Task: estimate the optPBE-vdW result for FeRuGa [Cm] (remark: not the ground state).
Answer: magnetic moment 0.69 μB/atom

Q: What does GGA-PBEsol give for LaCuSb2O7Cl [P4/mmm] (at 6 GPa)?
A: The magnetic moment is 0.08 μB/atom.

Q: What does HSE06 give for FeSe [P63/mmc] (remark: not the ground state)?
A: The magnetic moment is 1.62 μB/atom.

Q: What does r²SCAN give for Co2Ni7 [P-31m]?
A: The magnetic moment is 0.98 μB/atom.

Q: What does HSE06 give for NiCo6Ag [P4/mmm] (at a pressure of 6 GPa) (remark: doubtful: the cell isn't fully relaxed)?
A: The magnetic moment is 1.57 μB/atom.

Task: estimate the LDA result for RhNi3Cu4 [I4/mmm] (at a pressure of 15 GPa).
Answer: magnetic moment 0.07 μB/atom

Q: What does LDA give for Cu2MoBr6 [R-3]?
A: The magnetic moment is 0.22 μB/atom.

Task: estimate the GGA-PBEsol result for FeNiTi2O6 [R3].
Answer: magnetic moment 0.60 μB/atom

Task: estimate the GGA-PBEsol result for B2 NiMn [Pm-3m] ((001) biaxial strain, ε = -0.5%).
Answer: magnetic moment 2.14 μB/atom

Task: estimate the LDA (VWN) result for CaCrO2 [P4/mmm] (remark: not the ground state).
Answer: magnetic moment 0.69 μB/atom

Task: estimate the BEEF-vdW result for CsMnVF6 [P312].
Answer: magnetic moment 0.78 μB/atom

Task: estimate the r2SCAN+rVV10 result for C4H12Br4FeP [F-43m].
Answer: magnetic moment 0.23 μB/atom

Task: estimate the r2SCANh result for Cd4MnSe4Te [I-4].
Answer: magnetic moment 0.50 μB/atom

Q: What does r²SCAN give for Np3Se4 [I-43d]?
A: The magnetic moment is 1.85 μB/atom.

Q: What does r²SCAN give for PbReF6 [R-3m]?
A: The magnetic moment is 0.38 μB/atom.

Q: What does HSE06 give for C20H14MnS10 [P-1]?
A: The magnetic moment is 0.07 μB/atom.